Computed values

Within RPBE at r2SCAN's lattice, La on Hf's site next to Si on Hf's site in HfSiO4 (space group I41/amd) (charge -2, C1 symmetry) is found to have a mean distance from Si to 3 O neighbours (for the defect's Si) of 1.767 Å.